Q: What does r²SCAN give for Lu2WO6 in P2/c (remark: without LO-TO splitting)?
A: The highest-frequency Γ mode without LO–TO splitting is 842 cm⁻¹.

Task: estimate the r²SCAN result for BaLaON in #29 (remark: signs depend on the cell's orientation).
Answer: piezoelectric modulus d15 1.1 pC/N, piezoelectric modulus d24 2.4 pC/N, piezoelectric modulus d31 58.4 pC/N, piezoelectric modulus d32 49.2 pC/N and piezoelectric modulus d33 -153 pC/N